Computed values

HISS predicts that interstitial Cu near the interface of Si4O5N2 on Si(001) (0.0 Å into the Si from interface 2, bonded to 1 H + 1 N + 1 O + 2 Si at charge +1) (remark: one site in one model; shallow levels aren't counted) has a charge state stable for all Fermi levels in the Si band gap of 1 e.
DFT-r2SCAN gives H interstitial near the Si(110) interface with SiO2 (within amorphous SiO2, 3.0 Å off interface 2, attached to 1 O in charge state q = +1, to 1 Si in charge state q = -1) (remark: one site in one model; shallow levels aren't counted) a charge state stable for all Fermi levels in the Si band gap of 1 e.
TASK gives an O vacancy near the interface of Hf0.5Zr0.5O2/SiO2 on Si(001) (2.1 Å into the amorphous SiO2 from interface 2, the first interface of SiO2 with Hf0.5Zr0.5O2, at a site bonded to 2 Si) (remark: one site in one model; shallow levels aren't counted) a charge state stable for all Fermi levels in the Si band gap of 0.00 e.
HISS predicts that a Si dangling bond (backed by three Si, a centre of the Pb family) with added H near the interface of HfO2/SiO2 on Si(110) (0.9 Å into the Si from interface 1, the upper (110) face of Si against SiO2) (remark: one site in one model; shallow levels aren't counted; a lower structure may be missing) has a charge state stable for all Fermi levels in the Si band gap of 0.00 e.
HISS predicts that dangling bond on a Si atom bonded to three Si, with added SH, near the interface of HfO2 on Si(001) (bottom interface Si(001)/HfO2, no. 2, 0.7 Å on the Si side) (remark: one site in one model; shallow levels aren't counted; a lower structure may be missing; the passivant also bonds to other atoms; a nearby site is lower; a lower state of another sort isn't counted; its depth differs with its charge) has a charge state stable for all Fermi levels in the Si band gap of 0.00 e.